DFT results

According to DFT-LDA, cubic AlNiWTi (space group #216) has a density of states within about 0.2 eV of the Fermi level of 1.247 states/eV per atom and a mean Fermi velocity of 2.213 10⁵ m/s. According to CHGNet 0.3.0 (machine-learned potential), orthorhombic Pd2Re (space group #63) has a lowest optical phonon at the zone centre (negative if imaginary) of 71.58 cm⁻¹. According to DFT (r2SCAN), rhombohedral AlIn2Y2N5 (space group #166) ([0001], [11-20] shear strain component = +1.5%) has an energy relative to the unstrained cell of 0.807 meV/atom and a shear stress of 1.375 GPa. At the DFT (r2SCAN) level, HfNb2C3 (space group P-3m1) shows a volume of 12 Å³/atom. At the DFT (PBEsol) level, cubic Cu2As (space group #225) (remark: without LO-TO splitting) shows a top optical phonon of 210 cm-1. At the HSEsol level, trigonal AlB2P3 (space group #156) (ε = +1.5% along [0001], all other strain components zero) shows a theoretical band gap of 0.6 eV. According to r²SCAN+SOC, monoclinic MoAs2 (space group #12) ([001], [010] shear strain component = +4.5%) has a density of states within about 0.2 eV of the Fermi level of 0.316 states/eV per atom. At the WC level, tetragonal Ir2RhTa (space group #123) shows a density of states within about 0.2 eV of the Fermi level of 0.404 states/eV per atom and a mean Fermi velocity of 5.975 10⁵ m/s. At the DFT (r2SCAN) level, tetragonal CrTi5 (space group #123) shows a lowest optical phonon at the zone centre (negative if imaginary) of 72.13 cm⁻¹. At the hybrid DFT (HSE06) level, triclinic In2P2S2Te5Se (space group #1) shows a theoretical band gap of 1.4 eV. According to DFT (PBEsol), tetragonal Zn4CuNi2 (space group #139) (remark: without LO-TO splitting) has a top optical phonon of 279 cm-1. According to LAK, tetragonal Au2RhY (space group #123) has a volume of 19 Å³/atom. At the rVV10+U level, monoclinic Al2Li2SSe3 (space group #5) shows a theoretical smallest direct gap of 2.962 eV. According to vdW-DF-cx, monoclinic Zr2HfY3P6 (space group #12) has a theoretical band gap of 0.0 eV. At the DFT (r2SCAN) level, orthorhombic AlRhRuMo5 (space group #25) shows a phonon-limited resistivity at 300 K of 59 μΩ cm. According to hybrid DFT (HSE06), trigonal Mn2ZrO6 (space group #162) (pressure: 7.5 GPa) (remark: not the ground state) has a volume of 10 Å³/atom. According to hybrid DFT (HSE06), cubic AlTi3N (space group #221) has a density of states within about 0.4 eV of the Fermi level of 0.662 states/eV per atom and a highest zone-centre vibration of the computed cell of 647.2 cm⁻¹. According to vdW-DF3-opt2, NaBaSb (space group P4/nmm) has a theoretical smallest direct gap of 0.550 eV. At the DFT-LDA level, tetragonal KCs2OI (space group #123) (remark: doubtful: the cell and its end members may not have kept one structure) shows an energy of mixing from K3OI and Cs3OI in the Pm-3m structure of 11.39 meV/atom. According to rSCAN, cubic Ir7W (space group #225) has a volume of 14 Å³/atom. At the HISS+SOC level, cubic AlCu4Hf (space group #216) (remark: without LO-TO splitting) shows a top optical phonon of 339 cm-1. At the DD-r²SCANH level, rhombohedral MgCN2 (space group #166) (under uniaxial strain of +1% in the [0001] direction) shows a theoretical smallest direct gap of 7.324 eV. According to HISS, orthorhombic GaCo3Mn2 (space group #65) (remark: doubtful: it relaxed to a cell whose proportions differ from the given one's by over 8%) has a density of states within about 0.2 eV of the Fermi level of 0.179 states/eV per atom, a spin polarisation near the Fermi level of 33.04 % and a largest spin moment on one atom of 4.223 μB. According to GFN1-xTB (tight binding), trigonal Al2GaBP4 (space group #156) ((0001) in-plane biaxial strain of +1%) has a volume of 20 Å³/atom.